Computed values

compound, space group, system, functional, remark, result
zinc-blende InP, "F-43m, cubic", "Er atom occupying an In lattice site, electrically neutral", PBEsol, -, on-site IFC of Er (isotropic) 10.1 eV/Å²
F-43m GaAs containing 6.9×10²⁰ cm⁻³ of Si_As defects (3.12% of As sites), -, "periodic array of neutral dopants, at the undoped r2SCAN lattice", r²SCAN, the same calculation in HSE06 missed its lab check, "SOC-induced change in optical effective mass (undoped host, rigid bands, same hole concentration) 23 %"
"SiC (polytype 3C, space group F-43m, dopant Ge, C-site dopant occupancy 3.7%, concentration 1.8×10²¹ cm⁻³)", -, "periodic array of neutral dopants, at the undoped r2SCAN lattice, no spin-orbit coupling", HSE06 on r2SCAN geometries, not checked against measurements; the valence band edge is ill-defined, dopant-induced energy shift of the lowest-lying state split from the valence-band edge -0.313 eV; spectral weight carried by the lowest component of the split valence band maximum 62 %; valence band edge shift due to doping (second split component from the bottom) 0.838 eV; spectral weight (SW) of the second lowest of the levels split from the top of the valence band 34 %
single Bi impurity in carbon-doped silicon oxide (SiCOH) with 25% CH2 bridging, -, "charge +3, mean over cells' lowest sites", r²SCAN, this method missed its lab check; the glass is a bond-switching model, first-neighbour distance of the Bi atom 2.30 Å